DFT results

## orthorhombic Sr2InBi2 (Cmc21)
r²SCAN+rVV10 results
remark: metallic, and in good metals electrons carry most of the heat
bulk/shear modulus ratio: 1.84
v_l: 2.73 km/s
transverse speed of sound: 1.53 km/s
Debye-averaged speed of sound: 1.71 km/s
Debye temperature: 155 K
glass limit of κ_lat: 0.30 W m-1 K-1

## tetragonal SrCuMg30O32 (P4/mmm)
r²SCAN results
bulk/shear modulus ratio: 1.35
v_l: 9.23 km/s
transverse speed of sound: 5.64 km/s
Debye-averaged speed of sound: 6.22 km/s
Debye temperature: 873 K
glass limit of κ_lat: 2.5 W m-1 K-1

## orthorhombic Ca5Zn2Sn5 (Immm)
r²SCAN results
remark: metallic, and in good metals electrons carry most of the heat
bulk/shear modulus ratio: 1.61
v_l: 4.17 km/s
transverse speed of sound: 2.43 km/s
Debye-averaged speed of sound: 2.70 km/s
Debye temperature: 269 K
glass limit of κ_lat: 0.56 W m-1 K-1

## tetragonal Hf2FeIr9 (P4/mmm)
r²SCAN results
remark: metallic, and in good metals electrons carry most of the heat
bulk/shear modulus ratio: 1.88
v_l: 5.09 km/s
transverse speed of sound: 2.84 km/s
Debye-averaged speed of sound: 3.16 km/s
Debye temperature: 383 K
glass limit of κ_lat: 0.99 W m-1 K-1

## rhombohedral ordered Ba0.8Sr0.2SnO3 (R-3m)
r²SCAN results
bulk/shear modulus ratio: 1.57
v_l: 6.51 km/s
transverse speed of sound: 3.82 km/s
Debye-averaged speed of sound: 4.24 km/s
Debye temperature: 524 K
glass limit of κ_lat: 1.4 W m-1 K-1

## monoclinic MoCrC (P21/c)
r²SCAN results
remark: metallic, and in good metals electrons carry most of the heat
bulk/shear modulus ratio: 1.68
v_l: 6.97 km/s
transverse speed of sound: 4.01 km/s
Debye-averaged speed of sound: 4.46 km/s
Debye temperature: 587 K
glass limit of κ_lat: 1.6 W m-1 K-1

## tetragonal ordered BaIrSn0.5Si0.5 (P4mm)
r²SCAN+rVV10 results
remark: metallic, and in good metals electrons carry most of the heat
bulk/shear modulus ratio: 1.47
v_l: 2.86 km/s
transverse speed of sound: 1.71 km/s
Debye-averaged speed of sound: 1.89 km/s
Debye temperature: 182 K
glass limit of κ_lat: 0.37 W m-1 K-1

## triclinic Gd2Zn(SO4)2(TeO3)2 (P-1)
r²SCAN results
bulk/shear modulus ratio: 1.72
v_l: 4.07 km/s
transverse speed of sound: 2.33 km/s
Debye-averaged speed of sound: 2.59 km/s
Debye temperature: 320 K
glass limit of κ_lat: 0.84 W m-1 K-1

## orthorhombic TaSbO4 (Pnna)
r²SCAN results
bulk/shear modulus ratio: 1.94
v_l: 4.80 km/s
transverse speed of sound: 2.65 km/s
Debye-averaged speed of sound: 2.95 km/s
Debye temperature: 368 K
glass limit of κ_lat: 0.98 W m-1 K-1

## monoclinic CaLa2Ni4Ga2 (C2/m)
r²SCAN results
remark: metallic, and in good metals electrons carry most of the heat
bulk/shear modulus ratio: 3.35
v_l: 4.14 km/s
transverse speed of sound: 1.91 km/s
Debye-averaged speed of sound: 2.15 km/s
Debye temperature: 239 K
glass limit of κ_lat: 0.62 W m-1 K-1

## monoclinic La6GeTe5 (C2/m)
r²SCAN+rVV10 results
remark: metallic, and in good metals electrons carry most of the heat
bulk/shear modulus ratio: 1.95
v_l: 3.94 km/s
transverse speed of sound: 2.18 km/s
Debye-averaged speed of sound: 2.43 km/s
Debye temperature: 224 K
glass limit of κ_lat: 0.45 W m-1 K-1

## orthorhombic Sc2IrCuIn4 (Amm2)
r²SCAN results
remark: metallic, and in good metals electrons carry most of the heat
bulk/shear modulus ratio: 2.61
v_l: 4.26 km/s
transverse speed of sound: 2.14 km/s
Debye-averaged speed of sound: 2.40 km/s
Debye temperature: 264 K
glass limit of κ_lat: 0.65 W m-1 K-1